Calculated properties

Ti2In2O7 (C2/m, monoclinic), -2% biaxial strain parallel to (001) / hybrid DFT (HSE06) / longest distance from Ti to its first shell of neighbours 1.883 Å / strain normal to the (001) plane 2.208 %
Ga3ZnTi2 (Cmmm, orthorhombic), -1.5% [100] uniaxial strain / DFT (r2SCAN) / longest distance from Ti to its first shell of neighbours 2.908 Å / mean transverse strain 0.423 %
TiCdO3 (Pna21, orthorhombic), -2.25% biaxial strain parallel to (010) / DFT-PBEsol / longest distance from Ti to its first shell of neighbours 1.988 Å / strain normal to the (010) plane 1.890 %
Co2Ti5 (C2/c, monoclinic), at 5 GPa / DFT (r2SCAN) (remark: doubtful: the cell's symmetry or starting geometry may have kept it from a lower structure) / longest distance from Ti to its first shell of neighbours 3.004 Å / change in volume -4.335 %
Ti5C2N3 (Immm, orthorhombic), +1.5% biaxial strain parallel to (001) / DFT (r2SCAN) / longest distance from Ti to its first shell of neighbours 2.175 Å / strain normal to the (001) plane -0.723 %
CrTi2CN2 (Fmm2, orthorhombic) / DFT (r2SCAN) / longest distance from Ti to its first shell of neighbours 2.180 Å
Mo2Ti2CN (Imm2, orthorhombic) / DFT (r2SCAN) / longest distance from Ti to its first shell of neighbours 2.136 Å
TiZrN2 (C2/m, monoclinic), -1.5% [100] uniaxial strain / DFT (r2SCAN) / longest distance from Ti to its first shell of neighbours 2.281 Å / mean transverse strain 0.411 %
V2Ti2CN3 (Cmmm, orthorhombic), +2.4% [001] uniaxial strain / DFT (r2SCAN) / longest distance from Ti to its first shell of neighbours 2.116 Å / mean transverse strain -0.506 %
TiZrHf2O8 (Pm, monoclinic), +2% [001] uniaxial strain / DFT-PBEsol / longest distance from Ti to its first shell of neighbours 2.007 Å / mean transverse strain -0.841 %
C2H12F6N6Ti (C2/m), +1.2% biaxial strain in the (001) plane / HSE06+D3 / longest distance from Ti to its first shell of neighbours 1.873 Å / strain normal to the (001) plane -1.333 %
HfTi2Se6 (C2/m), -0.8% biaxial strain in the (001) plane / DFT (r2SCAN) / longest distance from Ti to its first shell of neighbours 2.596 Å / strain normal to the (001) plane 1.046 %
TiAl2O5 (Pnnm, orthorhombic) / DFT (r2SCAN) / longest distance from Ti to its first shell of neighbours 1.825 Å
CuMoNbTi (Pmmm, orthorhombic) / DFT (r2SCAN) / longest distance from Ti to its first shell of neighbours 3.234 Å
Sn3Ti2S5Se5 (Cm, monoclinic), +3% biaxial strain parallel to (001) / r²SCAN+D3(BJ) / longest distance from Ti to its first shell of neighbours 2.771 Å / strain normal to the (001) plane -2.468 %
C5H5Cl3Ti (P21/m), at 0.5 GPa / r²SCAN+D3(BJ) / longest distance from Ti to its first shell of neighbours 2.346 Å / change in volume -4.067 %
TiCu3Al8 (C222), at 12 GPa / DFT (r2SCAN) / longest distance from Ti to its first shell of neighbours 2.560 Å / change in volume -9.506 %
Ti3ZrO8 (Pm, monoclinic), -2.4% [010] uniaxial strain / DFT (r2SCAN) / longest distance from Ti to its first shell of neighbours 2.093 Å / mean transverse strain 0.477 %
Ti5Co6Ta (Cmmm, orthorhombic), at 20 GPa / DFT-PBEsol / longest distance from Ti to its first shell of neighbours 2.579 Å / change in volume -8.814 %
TiCa4N4 (P-1, triclinic), -2% [001] uniaxial strain / DFT (r2SCAN) / longest distance from Ti to its first shell of neighbours 1.968 Å / mean transverse strain 0.696 %
TiAl2 (Cmmm), at 1.5 GPa / DFT (r2SCAN) / longest distance from Ti to its first shell of neighbours 2.976 Å / change in volume -1.240 %
TiB (Pnma, orthorhombic), +2.4% biaxial strain parallel to (010) / DFT (r2SCAN) / longest distance from Ti to its first shell of neighbours 2.630 Å / strain normal to the (010) plane -0.576 %
Ni3Ti (Pmmn, orthorhombic), at 15 GPa / DFT (r2SCAN) / longest distance from Ti to its first shell of neighbours 2.528 Å / change in volume -6.094 %
TiCr2Te2Se2 (Cm, monoclinic), -1.5% [100] uniaxial strain / DFT-PBEsol / longest distance from Ti to its first shell of neighbours 2.778 Å / mean transverse strain 0.333 %